DFT results

At the DFT (PBEsol) level, In₄P₃Sb (space group Pmm2) (on the lattice of In4As3Sb) shows a lowest optical phonon frequency at Γ (imaginary shown as negative) of 48.08 cm-1.
At the DFT (PBEsol) level, AlB3P2As2 (space group P3m1) shows a lowest optical phonon frequency at Γ (imaginary shown as negative) of 63.51 cm-1.
At the MACE-MPA-0 (machine-learned potential) level, In₂Ga₃AsBi₄ (space group R3m) (on the lattice of In2Al3AsBi4) shows a lowest optical phonon frequency at Γ (imaginary shown as negative) of 19.45 cm-1.
According to DFT (PBEsol), In₄AsPSb₂ (space group Cm) has a lowest optical phonon frequency at Γ (imaginary shown as negative) of 32.79 cm-1.